Calculated properties

Task: estimate the r2SCAN+U result for MoFeO3 in R-3, rhombohedral.
Answer: shear modulus G 75 GPa and elastic modulus 201 GPa

Task: estimate the r2SCAN result for Sc2NF2 in P-3m1, trigonal.
Answer: shear modulus G 50 GPa and elastic modulus 119 GPa

Task: estimate the r2SCAN+U result for NiZr(BO3)2 in R-3.
Answer: shear modulus G 83 GPa and elastic modulus 214 GPa

Task: estimate the r2SCAN result for Nb5S4 in I4/m, tetragonal.
Answer: shear modulus G 65 GPa and elastic modulus 168 GPa

Task: estimate the r2SCAN+rVV10 result for L21 AlTaNi2.
Answer: shear modulus G 68 GPa and elastic modulus 186 GPa

Q: What does r2SCAN give for Al3Ho in R-3m, rhombohedral?
A: The shear modulus G is 66 GPa and the elastic modulus is 156 GPa.

Q: What does r2SCAN give for Tc8V6Nb17O16 in P4mm, tetragonal?
A: The shear modulus G is 140 GPa and the elastic modulus is 356 GPa.

Q: What does r2SCAN give for Ni2Sr3O6 in I4/mmm, tetragonal?
A: The shear modulus G is 66 GPa and the elastic modulus is 168 GPa.

Task: estimate the r2SCAN result for dichromium nitride in P21/c, monoclinic.
Answer: shear modulus G 125 GPa and elastic modulus 287 GPa
Experimentally, Cr2N (hexagonal, P-31m) has a Young's modulus of 313.8 GPa.

Q: What does r2SCAN give for In4Al3P7 in Imm2?
A: The shear modulus G is 41 GPa and the elastic modulus is 104 GPa.

Task: estimate the r2SCAN result for Zr5Zn3 in Im-3m.
Answer: shear modulus G 27.7 GPa and elastic modulus 76.1 GPa

Q: What does PBEsol give for VTiSi4 in F222, orthorhombic?
A: The shear modulus G is 132 GPa and the elastic modulus is 314 GPa.

Q: What does r2SCAN give for K8Bi3Ta5O24 in Pm-3m?
A: The shear modulus G is 115 GPa and the elastic modulus is 282 GPa.

Q: What does r2SCAN+rVV10 give for Ge3Se2S in P-3m1, trigonal?
A: The shear modulus G is 21 GPa and the elastic modulus is 52 GPa.

Q: What does r2SCAN give for CaAcSb2 in P63/mmc?
A: The shear modulus G is 24 GPa and the elastic modulus is 60 GPa.

Task: estimate the PBEsol result for Zr3MgN4 in Pm-3m, cubic.
Answer: shear modulus G 176 GPa and elastic modulus 426 GPa

Task: estimate the r2SCAN result for SnScTe in P4/nmm, tetragonal.
Answer: shear modulus G 35 GPa and elastic modulus 88 GPa

Task: estimate the r2SCAN result for OsCo2Si4 in I41/a, tetragonal.
Answer: shear modulus G 122 GPa and elastic modulus 306 GPa

Q: What does r2SCAN+rVV10 give for LaSr7O8 in Fm-3m, cubic?
A: The shear modulus G is 62 GPa and the elastic modulus is 154 GPa.

Task: estimate the r2SCAN result for GaInTe3Se2 in Cm, monoclinic.
Answer: shear modulus G 10 GPa and elastic modulus 24 GPa

Task: estimate the r2SCAN+rVV10 result for HfMg2N2 in R-3m, rhombohedral.
Answer: shear modulus G 77 GPa and elastic modulus 193 GPa

Task: estimate the r2SCAN+rVV10 result for Sc10O6Se9 in P-1, triclinic.
Answer: shear modulus G 55 GPa and elastic modulus 137 GPa

Q: What does r2SCAN+U give for MoCoHg2O6 in P-1, triclinic?
A: The shear modulus G is 12 GPa and the elastic modulus is 31 GPa.

Task: estimate the r2SCAN+rVV10 result for Li2W4O8I3Br7 in P-1.
Answer: shear modulus G 12 GPa and elastic modulus 30 GPa